Task: estimate the r²SCAN result for BaRu2C2 (Fddd).
Answer: CIELAB lightness L* 75, color coordinate a* -2, CIE 1976 b* coordinate -2 and CIELAB chroma 2

Q: What does r²SCAN give for Sr3In3Sn2 (Cmcm)?
A: The CIELAB lightness L* is 81, the color coordinate a* is -2, the CIE 1976 b* coordinate is -1 and the CIELAB chroma is 2.

Task: estimate the r²SCAN result for ZrRuPtIn (I-4m2).
Answer: CIELAB lightness L* 77, color coordinate a* 1, CIE 1976 b* coordinate -1 and CIELAB chroma 1

Task: estimate the r²SCAN result for Y2IrCu (P4/mmm).
Answer: CIELAB lightness L* 73, color coordinate a* 6, CIE 1976 b* coordinate 5 and CIELAB chroma 8

Q: What does r2SCAN+rVV10 give for KCuZrTeS2 (Cmcm)?
A: The CIELAB lightness L* is 64, the color coordinate a* is 5, the CIE 1976 b* coordinate is -6 and the CIELAB chroma is 8.

Task: estimate the r²SCAN result for Ca2AuZn4Ga3 (P-4m2).
Answer: CIELAB lightness L* 81, color coordinate a* -1, CIE 1976 b* coordinate 6 and CIELAB chroma 6

Task: estimate the r²SCAN result for LaTcSiN (P4/nmm).
Answer: CIELAB lightness L* 70, color coordinate a* 2, CIE 1976 b* coordinate -4 and CIELAB chroma 4

Task: estimate the r2SCAN+rVV10 result for Cu2ScSb2O4Se2 (I4/mmm).
Answer: CIELAB lightness L* 62, color coordinate a* 1, CIE 1976 b* coordinate 1 and CIELAB chroma 2